Computed values

amorphous InGaZnO4 cooled from the melt at 3 K/ps, Ga atom (with a share of the trapped electrons; neighbours O at 1.86, 1.90 and 1.97 Å; nearest metal In at 2.72 Å; 3.58 Å from the defect) at interstitial H (charge -1; as a hydroxyl; nearest metals Ga at 2.6 Å, Ga at 2.6 Å, Zn at 3.1 Å, Zn at 3.1 Å and Zn at 3.2 Å)
functional: HSE06 on r²SCAN geometries
remark: such values missed their lab check; a learned potential made the glass; metals trap two of the electrons, and in HSE06 such forms are almost never as stable as charge +1; includes a lasting rearrangement of the glass
⁷¹Ga quadrupole coupling constant (C_Q): -17.7 MHz
EFG asymmetry parameter η: 0.44